Calculated properties

formula & space group & method & V/N [A^3/atom] \\
\hline
Zr4SbC2As & P-6m2 & r²SCAN+SOC & 17.2 \\